First-principles data

4H-silicon carbide (P63mc, #186), F_C, 4H polytype, hexagonal (h) C site, neutral, 1 unpaired electron, F relaxed off the site, 1e20 defects/cm³
functional: r²SCAN + T-matrix and Boltzmann transport
remark: this method missed its lab check; leaves out scattering by the defect's spin or reorientation; may not be converged in the phonon mesh; rough, as a distortion around the defect is nearly unstable
in-plane (⊥ c) lattice thermal conductivity at 300 K: 157 W/m-K
c-axis lattice thermal conductivity κ_L at 300 K: 142 W/m-K